Computed values

With optB88-vdW//rev-vdW-DF2, we obtain for the reaction HCOOH* → HCO* + OH* on Ru(10-15) precovered with 1.8 (EtCp) per nm² (surface cell area 1.69 nm²) (remark: the same calculation in rev-vdW-DF2 missed its lab check on clean surfaces' barriers; the clean surface's cell may differ in width) a transition-state destabilisation relative to the clean surface, both energies referenced to the gas (positive = less stable) of 0.01 eV.